{"compound": "RuGa₂Al₄", "space_group": "Cmcm", "system": "slab: large", "method": "RPBE", "remark": "−0.31 eV and −0.20 eV on other faces", "ΔE_Cl* − ΔE_OH* from RPBE [eV]": -0.02}